DFT results

When NbWSe4 in P-3m1 is calculated with GFN1-xTB (tight binding) (remark: doubtful: it relaxed to a cell whose proportions differ from the given one's by over 8%), the density of states within about 0.4 eV of the Fermi level is 0.583 states/eV per atom.